Formula  Symmetry  Method  Enthalpy of formation [eV per atom]
RbScMo2O8  #164  r²SCAN  -2.58